DFT results

silicon-rich a-SiN:H ([H] = 13 at.%, cell composition Si52N56H16), one NH3 molecule, TS geometry at one supercell's bottleneck, centred 1.74 Å from the nearest atom of the empty host, with a closest H–N contact of 1.57 Å | r2SCAN+rVV10 (remark: the glass is a bond-switching model; for the intact gas, which may also react with the glass; the gas reacts beyond the saddle; a lower path may be missing) | guest harm. vib. freq. (highest, glass fixed): 3410 cm-1 | 2nd highest harmonic vibrational wavenumber of the guest in the rigid glass: 3330 cm-1 | guest harm. vib. freq. (3rd highest, glass fixed): 2550 cm-1 | 4th highest guest harmonic frequency in the frozen-host approximation: 1680 cm-1 | 5th highest guest harmonic frequency in the frozen-host approximation: 1460 cm-1 | 6th highest guest harmonic frequency in the frozen-host approximation: 1370 cm-1
amorphous-phase TiSi2O6, one triplet O2 molecule, static, min.-energy site, 1 cell, d(center–nearest atom) = 2.61 Å in pristine glass, min. contact d(O···Ti) = 2.57 Å | r2SCAN+rVV10 (remark: a learned potential made the glass; the search can miss sites where the gas takes an electron or reacts) | guest harm. vib. freq. (highest, glass fixed): 1620 cm-1 | 2nd highest harmonic vibrational wavenumber of the guest in the rigid glass: 180 cm-1 | guest harm. vib. freq. (3rd highest, glass fixed): 170 cm-1 | 4th highest guest harmonic frequency in the frozen-host approximation: 160 cm-1 | 5th highest guest harmonic frequency in the frozen-host approximation: 100 cm-1 | 6th highest guest harmonic frequency in the frozen-host approximation: 80 cm-1
amorphous-phase GeSe2, one N2 molecule, TS geometry at one supercell's bottleneck, centred 2.51 Å from the nearest atom of the empty host, with a closest N–Se contact of 3.03 Å | r2SCAN+rVV10 (remark: a learned potential made the glass; the top is approximate, as no saddle converged) | guest harm. vib. freq. (highest, glass fixed): 2470 cm-1 | 2nd highest harmonic vibrational wavenumber of the guest in the rigid glass: 190 cm-1 | guest harm. vib. freq. (3rd highest, glass fixed): 160 cm-1 | 4th highest guest harmonic frequency in the frozen-host approximation: 130 cm-1 | 5th highest guest harmonic frequency in the frozen-host approximation: 100 cm-1
amorphous ZrSiO4, one H2 molecule, at one cell's lowest site, centred 2.55 Å from the nearest atom of the undisturbed glass, closest contact H to O 2.43 Å, at rest | r2SCAN+rVV10 (remark: a learned potential made the glass) | guest harm. vib. freq. (highest, glass fixed): 4340 cm-1 | 2nd highest harmonic vibrational wavenumber of the guest in the rigid glass: 480 cm-1 | guest harm. vib. freq. (3rd highest, glass fixed): 440 cm-1 | 4th highest guest harmonic frequency in the frozen-host approximation: 310 cm-1 | 5th highest guest harmonic frequency in the frozen-host approximation: 270 cm-1 | 6th highest guest harmonic frequency in the frozen-host approximation: 200 cm-1
Si40O70 model of amorphous SiOₓ with x = 1.75, one NH3 molecule, at one cell's bottleneck, in a ring of 8 Si and 7 O atoms, centred 2.39 Å from the nearest atom of the undisturbed glass, closest contact H to O 1.98 Å, at the transition state | r2SCAN+rVV10 (remark: the glass is a bond-switching model) | 7th highest guest harmonic frequency in the frozen-host approximation: 370 cm-1 | 8th highest guest harmonic frequency in the frozen-host approximation: 320 cm-1 | 9th highest guest harmonic frequency in the frozen-host approximation: 300 cm-1 | 10th highest guest harmonic frequency in the frozen-host approximation: 200 cm-1 | 11th highest guest harmonic frequency in the frozen-host approximation: 170 cm-1
amorphous La2Si2O7, one triplet O2 molecule, at one cell's lowest site, centred 2.81 Å from the nearest atom of the undisturbed glass, closest contact O to O 2.65 Å, at rest | r2SCAN+rVV10 (remark: a learned potential made the glass; the search can miss sites where the gas takes an electron or reacts) | guest harm. vib. freq. (highest, glass fixed): 1570 cm-1 | 2nd highest harmonic vibrational wavenumber of the guest in the rigid glass: 160 cm-1 | guest harm. vib. freq. (3rd highest, glass fixed): 130 cm-1 | 4th highest guest harmonic frequency in the frozen-host approximation: 110 cm-1 | 5th highest guest harmonic frequency in the frozen-host approximation: 110 cm-1 | 6th highest guest harmonic frequency in the frozen-host approximation: 50 cm-1
amorphous-phase MgAl2O4, one Kr atom, at one cell's bottleneck, in a ring of 5 Al and 5 O atoms, centred 1.59 Å from the nearest atom of the undisturbed glass, closest contact Kr to O 2.54 Å, at the transition state | r2SCAN+rVV10 (remark: a learned potential made the glass; bonds of the glass change; a lower path may be missing; the top is approximate, as no saddle converged) | guest harm. vib. freq. (highest, glass fixed): 220 cm-1 | 2nd highest harmonic vibrational wavenumber of the guest in the rigid glass: 210 cm-1
amorphous-phase As2Se3, one Ar atom, static, min.-energy site, 1 cell, d(center–nearest atom) = 3.25 Å in pristine glass, min. contact d(Ar···Se) = 3.57 Å | r2SCAN+rVV10 (remark: a learned potential made the glass) | guest harm. vib. freq. (highest, glass fixed): 100 cm-1 | 2nd highest harmonic vibrational wavenumber of the guest in the rigid glass: 60 cm-1 | guest harm. vib. freq. (3rd highest, glass fixed): 40 cm-1
amorphous-phase GeSe, one N2 molecule, at one cell's bottleneck, in a ring of 8 Ge and 5 Se atoms, centred 2.01 Å from the nearest atom of the undisturbed glass, closest contact N to Se 2.78 Å, at the transition state | r2SCAN+rVV10 (remark: a learned potential made the glass; the barrier is only a lower bound for its path; a lower path may be missing; the top is approximate, as no saddle converged) | guest harm. vib. freq. (highest, glass fixed): 2390 cm-1 | 2nd highest harmonic vibrational wavenumber of the guest in the rigid glass: 230 cm-1 | guest harm. vib. freq. (3rd highest, glass fixed): 210 cm-1 | 4th highest guest harmonic frequency in the frozen-host approximation: 170 cm-1 | 5th highest guest harmonic frequency in the frozen-host approximation: 160 cm-1
amorphous-phase GeO2, one triplet O2 molecule, at rest in the deepest energy well of a single cell, centered 2.76 Å from the closest atom of the undisturbed matrix, with a closest O–O contact of 2.87 Å | r2SCAN+rVV10 (remark: a learned potential made the glass; the search can miss sites where the gas takes an electron or reacts) | guest harm. vib. freq. (highest, glass fixed): 1640 cm-1 | 2nd highest harmonic vibrational wavenumber of the guest in the rigid glass: 130 cm-1 | guest harm. vib. freq. (3rd highest, glass fixed): 100 cm-1 | 4th highest guest harmonic frequency in the frozen-host approximation: 90 cm-1 | 5th highest guest harmonic frequency in the frozen-host approximation: 70 cm-1
Si44O66 model of amorphous SiOₓ with x = 1.5, one triplet O2 molecule, at rest in the deepest energy well of a single cell, centered 2.99 Å from the closest atom of the undisturbed matrix, with a closest O–O contact of 2.99 Å | r2SCAN+rVV10 (remark: the glass is a bond-switching model; the search can miss sites where the gas takes an electron or reacts) | guest harm. vib. freq. (highest, glass fixed): 1630 cm-1 | 2nd highest harmonic vibrational wavenumber of the guest in the rigid glass: 110 cm-1 | guest harm. vib. freq. (3rd highest, glass fixed): 80 cm-1 | 4th highest guest harmonic frequency in the frozen-host approximation: 70 cm-1 | 5th highest guest harmonic frequency in the frozen-host approximation: 60 cm-1
amorphous Y2Si2O7, one Kr atom, at one cell's bottleneck, in a ring of 4 Y, 2 Si and 6 O atoms, centred 1.39 Å from the nearest atom of the undisturbed glass, closest contact Kr to O 2.71 Å, at the transition state | r2SCAN+rVV10 (remark: a learned potential made the glass; bonds of the glass change; a lower path may be missing) | guest harm. vib. freq. (highest, glass fixed): 190 cm-1 | 2nd highest harmonic vibrational wavenumber of the guest in the rigid glass: 140 cm-1